| Formula | Symmetry | System | observed | Functional | Remark | Result |
|---|---|---|---|---|---|---|
| Y<sub>2</sub>CdGe<sub>2</sub> | #127 | - | - | r²SCAN+SOC | - | density of electronic states g(E) within roughly 0.4 eV on either side of the Fermi level 0.272 states/eV per atom |
| CaZnGa<sub>3</sub> | #107 | (100) slab, 4.1 Å thick | - | r²SCAN+SOC | - | electron work function 4.09 eV |
| Zr<sub>3</sub>GeN | #63 | Mo<sub>Zr</sub> (14-fold site), substituted fraction x = 1/18 | - | r²SCAN+SOC | - | density of electronic states g(E) within roughly 0.4 eV on either side of the Fermi level 0.422 states/eV per atom |
| Y6P5As | C2/m | - | - | HSEsol | - | density of electronic states g(E) within roughly 0.4 eV on either side of the Fermi level 0.067 states/eV per atom |
| reidite (zirconium(IV) silicate) | #88 | - | a = 4.734 Å (scheelite) | HSE06 | - | a-axis lattice constant 4.731 angstrom; c 10.49 angstrom |
| ordered ZnS<sub>0.5</sub>Se<sub>0.5</sub> | #6 | Cl<sub>S</sub> (site 1 of 3), substituted fraction x = 1/6 | - | HSE06 | - | energy of substitution 1.94 eV |
| PbSnSTe | #8 | (010) slab, 10.7 Å thick | - | r2SCAN | - | IP 4.58 eV |
| TaNbC | #156 | - | - | optB88-vdW | - | density of electronic states g(E) within roughly 0.4 eV on either side of the Fermi level 0.393 states/eV per atom |
| Ge2SeTe | - | sheet | - | LDA | doubtful | IP 4.24 eV |
| BaP<sub>2</sub>O<sub>4</sub>H<sub>4</sub> | #68 | Cl<sub>O</sub>, substituted fraction x = 1/16 | - | r²SCAN0 | - | computed highest occupied to lowest unoccupied eigenvalue gap 3.648 eV; net magnetic moment of the simulation cell (spin only) 1 μB; largest on-site spin moment 0.150 μB |
| H<sub>3</sub>OBr | - | V<sub>H</sub> (q = 0) in a sheet, 35 atoms/cell | - | LDA | doubtful | conduction band minimum below the vacuum level 6.82 eV |
| Rb<sub>2</sub>TeO<sub>2</sub>F<sub>4</sub> | #12 | (110) slab, 5.2 Å thick | - | r²SCAN+D4 | - | IP 5.72 eV |
| Co<sub>5</sub>Se<sub>8</sub> | #119 | O<sub>i</sub> (q = 0), 26 atoms/cell | - | r²SCAN-L | - | density of electronic states g(E) within roughly 0.4 eV on either side of the Fermi level 0.661 states/eV per atom |
| Cd<sub>2</sub>HgS<sub>2</sub>Se | #44 | - | - | HSEsol | - | computed direct band gap 1.036 eV |
| K2HgTe2 | Ibam | Sb substituting for Te, 1 in 12 | - | PBEsol | - | energy of substitution 1.62 eV |
| Mg<sub>2</sub>FeGa<sub>3</sub> | #194 | - | - | HSE06 | - | density of electronic states g(E) within roughly 0.4 eV on either side of the Fermi level 0.243 states/eV per atom; spin polarization near the Fermi level -11.09 %; largest on-site spin moment 2.676 μB |